## orthorhombic Hf₀.₅Zr₀.₅O₂ sandwiched between two TiN(111) electrodes with 5.6 extra O/nm², added Al atom (bonded to 4 O at 1.78 to 1.82 Å; 3.1 Å into the orthorhombic Hf0.5Zr0.5O2 from the electrode's outer plane that the polarization points away from) at Al on Zr's site (3.1 Å into the orthorhombic Hf0.5Zr0.5O2 from the electrode's outer plane that the polarization points away from) in a stack
LAK ΔSCF on r²SCAN geometries results
remark: atoms' shifts narrowly missed their lab check; one small model of the interface; the oxide has a head-to-head domain wall; the oxide's binding energies are probably too high
Al 2p BE (vs. EF, calibrated to one measured line): 75.37 eV

## Ti₃AlC(001)/a-HfO₂/Ti₃AlC(001) stack, Al atom (bonded to 1 C at 2.17 Å, 5 Ti at 2.90 to 3.06 Å and 1 Hf at 3.33 Å; bonded to the added C; in the electrode's outer plane) at C on O's site (0.4 Å outside the electrode's outer plane) in a stack
r²SCAN ΔSCF results
remark: atoms' shifts narrowly missed their lab check; one small model of the interface; includes a wider rearrangement of the stack; atoms move off their sites; the stack's own moments are left out
Al 2p BE (vs. EF, calibrated to one measured line): 72.60 eV

## TaN(001)/a-Al₂O₃/TaN(001) stack, Al atom (bonded to 3 O at 1.75 to 1.79 Å and 1 N at 1.76 Å; 2.4 Å into the amorphous Al2O3 from the electrode's outer plane) in a stack
PBEsol ΔSCF on r²SCAN geometries results
remark: atoms' shifts narrowly missed their lab check; one small model of the interface; the stack has a lower, rebuilt form; the oxide's binding energies are probably too high
Al 2p BE (vs. EF, calibrated to one measured line): 74.92 eV